Calculated properties

H$_{2}$Cd$_{2}$O$_{2}$BrCl (11-20) surface in P3m1, t$_{film}$ = 9.2 Å
functional: r²SCAN
remark: doubtful: it includes the strain energy of another functional's geometry
γ$_{surf}$: 0.41 J/m2

MgHg$_{2}$Te$_{3}$ (1 0 0) surface in I-4m2, t$_{film}$ = 4.6 Å
functional: SevenNet-l3i5 (machine-learned potential)
γ$_{surf}$: 0.11 J/m2

ordered Mg$_{0.6}$Zn$_{0.4}$O (0 1 0) surface in Immm, t$_{film}$ = 4.3 Å
functional: PBEsol+U
remark: doubtful: it includes the strain energy of another functional's geometry
γ$_{surf}$: 1.06 J/m2

phenacite-type Ge$_{3}$N$_{4}$ (0001) surface, t$_{film}$ = 4.7 Å
functional: PET-OMat-S (machine-learned potential)
γ$_{surf}$: 2.00 J/m2